{"compound": "Y3SrTe4", "space_group": "I4/mmm", "method": "r2SCAN+rVV10", "ρλ product [10⁻¹⁶ Ω m²]": 18.9, "best-axis ρλ product [10⁻¹⁶ Ω m²]": 15.2, "ρλ figure of merit along the least favorable axis [10⁻¹⁶ Ω m²]": 36.4, "spin polarization of the current (negative for minority spin) [%]": 0.00}
{"compound": "Cu5LiCs2Se6", "space_group": "P4_2/nnm", "method": "r²SCAN", "ρλ product [10⁻¹⁶ Ω m²]": 33.5, "best-axis ρλ product [10⁻¹⁶ Ω m²]": 32.9, "ρλ figure of merit along the least favorable axis [10⁻¹⁶ Ω m²]": 34.8, "spin polarization of the current (negative for minority spin) [%]": 0.00}
{"compound": "osmium disilicide", "space_group": "C2/m", "method": "GGA-PBEsol", "ρλ product [10⁻¹⁶ Ω m²]": 64.8, "best-axis ρλ product [10⁻¹⁶ Ω m²]": 37.5, "ρλ figure of merit along the least favorable axis [10⁻¹⁶ Ω m²]": 128.6, "spin polarization of the current (negative for minority spin) [%]": 0.00}
{"compound": "L10-ordered IrMn", "method": "r²SCAN", "ρλ product [10⁻¹⁶ Ω m²]": 10.6, "best-axis ρλ product [10⁻¹⁶ Ω m²]": 9.2, "ρλ figure of merit along the least favorable axis [10⁻¹⁶ Ω m²]": 15.5, "spin polarization of the current (negative for minority spin) [%]": 0.00}
{"compound": "rock-salt tantalum carbide", "method": "r²SCAN", "ρλ product [10⁻¹⁶ Ω m²]": 7.0, "best-axis ρλ product [10⁻¹⁶ Ω m²]": 7.0, "ρλ figure of merit along the least favorable axis [10⁻¹⁶ Ω m²]": 7.0, "spin polarization of the current (negative for minority spin) [%]": 0.00}
{"compound": "Be2CuNi2Y", "space_group": "Cmmm", "method": "GGA-PBEsol", "ρλ product [10⁻¹⁶ Ω m²]": 10.1, "best-axis ρλ product [10⁻¹⁶ Ω m²]": 5.8, "ρλ figure of merit along the least favorable axis [10⁻¹⁶ Ω m²]": 16.8, "spin polarization of the current (negative for minority spin) [%]": 0.00}
{"compound": "FeDyB4", "space_group": "Cmmm", "method": "r²SCAN", "ρλ product [10⁻¹⁶ Ω m²]": 26.4, "best-axis ρλ product [10⁻¹⁶ Ω m²]": 21.1, "ρλ figure of merit along the least favorable axis [10⁻¹⁶ Ω m²]": 39.9, "spin polarization of the current (negative for minority spin) [%]": 42}
{"compound": "CdBi4", "space_group": "R-3m", "method": "r2SCAN+rVV10", "ρλ product [10⁻¹⁶ Ω m²]": 16.4, "best-axis ρλ product [10⁻¹⁶ Ω m²]": 14.1, "ρλ figure of merit along the least favorable axis [10⁻¹⁶ Ω m²]": 17.9, "spin polarization of the current (negative for minority spin) [%]": 0.00}